1. InGaZnO₄ with an amorphous structure, O atom (bonded to 1 In, 1 Ga and 2 Zn; 2.62 Å from the defect) at an O vacancy holding one H (charge +1; as H on metal; the missing O was bonded to 1 In and 3 Zn; nearest metals Zn at 1.8 Å, Zn at 2.0 Å, In at 2.2 Å, Zn at 2.6 Å and Ga at 3.3 Å): HSE06 on r2SCAN geometries (remark: such values missed their lab check; a learned potential made the glass) oxygen-17 quadrupolar coupling C_Q 2.60 MHz